DFT results

When a shorted capacitor of polar (Pca21) Hf0.5Zr0.5O2 (001) between Ta-ended TaN(111) electrodes (8 cation planes thick, ordered alloy, rock-salt TaN strained to fit the film, abrupt single-domain model, polarization counted from cubic fluorite, with 1/2 N added for each outermost cation at its top interface, polarized toward the top interface, planes counted from the interface that the polarization points away from) is calculated with r2SCAN+rVV10 (remark: not checked against measurements; an electrode reconstructed; the film became distorted at an interface), the mean cation Bader charge in cation plane 7 is 2.46 e and the mean cation Bader charge in cation plane 8 is 2.34 e.

When the TiC(110)/wz-AlN(0001)/TiC(110) stack in short circuit (8 cation planes thick, rock-salt TiC strained to fit the film, single domain, planes counted from the interface that the polarization points away from) is calculated with r2SCAN+rVV10 (remark: not checked against measurements; an electrode reconstructed; an interface reacted), the mean cation Bader charge in cation plane 7 is 2.39 e and the mean cation Bader charge in cation plane 8 is 2.25 e.

We ran r2SCAN+rVV10 on a shorted ferroelectric capacitor with P4mm KNbO3(001) meeting the terminal Ni plane of NiAl(001) at both interfaces (16 cation planes thick, ending in NbO2 below and KO above, CsCl-type NiAl strained to fit the film, abrupt single-domain model, polarized toward the top interface, reached by spontaneous reversal from the opposite polarity, planes counted from the interface that the polarization points away from) (remark: not checked against measurements) and found that its mean cation Bader charge in cation plane 7 is 2.85 e, its mean cation Bader charge in cation plane 8 is 0.83 e, its mean cation Bader charge in cation plane 9 is 2.85 e, its mean cation Bader charge in cation plane 10 is 0.83 e, its mean cation Bader charge in cation plane 11 is 2.85 e and its mean cation Bader charge in cation plane 12 is 0.83 e.